Simulation summary

CrGeTe2 (space group Pnnm), (100) surface, 13.6 Å film | DFT (LDA) | net magnetization: 1.0 μB/atom
Co2Cu2Al (space group Imm2, orthorhombic), (110) slab, t_film = 6.2 Å | DFT-r2SCAN | net magnetization: 0.7 μB/atom
CaNiPI (space group R3m), sheet, 3 layers | DFT (LDA) | net magnetization: 0.0 μB/atom
CrFeNiCu (space group P4mm, tetragonal), (110) slab, t_film = 6.9 Å | DFT-PBE (remark: doubtful) | net magnetization: 0.8 μB/atom
Gd2O2Se (space group I4/mmm, tetragonal) | DFT-PBEsol | net magnetization: 2.8 μB/atom
TiVCo4Sn2 (space group P4/mmm, tetragonal) | WC (remark: doubtful: the smearing may have much effect on the result) | net magnetization: 0.6 μB/atom
RbFeMo2O8 (space group P-3m1, trigonal) | PBEsol+U | net magnetization: 0.4 μB/atom
Na2CuO2 (space group Immm, orthorhombic) | DFT-PBE | net magnetization: 0.2 μB/atom
HfTiNbVO8 (space group Cm, monoclinic) | DFT-HSE06 | net magnetization: 0.2 μB/atom
MnSb4 (space group P-1, triclinic) | DFT-PBEsol | net magnetization: 0.4 μB/atom
HfTiNb4Mn2P4 (space group Pm, monoclinic) | RPBE | net magnetization: 0.3 μB/atom
B2 FeRh, (110) slab, t_film = 6.3 Å | DFT-PBEsol | net magnetization: 2.1 μB/atom